Calculated properties

We ran HSE06 on corundum-type gallium oxide and found that its calculated minimum direct band gap is 4.87 eV and its calculated band gap in the presence of spin-orbit coupling is 4.62 eV. In experiments on it, the smallest direct gap is 5.32 eV (corundum) and the band gap is 5.1 eV (α, corundum). We ran HSE06 on gamma-yttrium disilicate (P2₁/c) and found that its calculated minimum direct band gap is 6.80 eV and its calculated band gap in the presence of spin-orbit coupling is 6.73 eV.